Simulation summary

Task: estimate the r2SCAN+D3(BJ) result for CdAl2O4 (Pnma).
Answer: formation enthalpy -2.7 eV atom⁻¹
Experimentally, CdAl2O4 (phase not stated) has a formation enthalpy of -458.8 kcal/mol (298 K).

Q: What does DFT (PBEsol) give for V<sub>2</sub>NAs (P6<sub>3</sub>/mmc)?
A: The formation enthalpy is -0.9 eV atom⁻¹.

Q: What does r2SCAN+rVV10 give for Pb<sub>6</sub>SSe<sub>3</sub>Te<sub>2</sub> (C2/m) (remark: doubtful: it includes the strain energy of another functional's geometry)?
A: The formation enthalpy is -0.6 eV atom⁻¹.

Task: estimate the optB86b-vdW result for ordered Ba<sub>0.5</sub>Sr<sub>0.5</sub>BrI (Imma) (remark: doubtful: it includes the strain energy of another functional's geometry).
Answer: formation enthalpy -2.3 eV atom⁻¹